{"compound": "adsorbate-free Ru(0001) against model SiOCH (methylated a-SiO₂, 2.8 Si-bound CH₃ and 1.4 OH per square nanometre)", "system": "initial uptake of bis(ethylcyclopentadienyl)ruthenium after the inhibitor butylphosphonic acid (100 Pa; a full layer wherever it stays), precursor partial pressure 10 Pa", "method": "transition-state theory on r2SCAN+rVV10 (no better than guessing on published processes)", "remark": "this method missed its lab check on sticking probabilities; first steps on ideal surfaces, not a film's selectivity; one patch of a glass that a learned potential made; the slab may have a lower form; this approach missed its lab check on selectivity; uptake on Ru(0001) may be too low", "log10 of the uptake rate ratio of Ru(0001) to SiOCH at 150 °C": -66.1, "log10 of the uptake rate ratio of Ru(0001) to SiOCH at 250 °C": -53.6}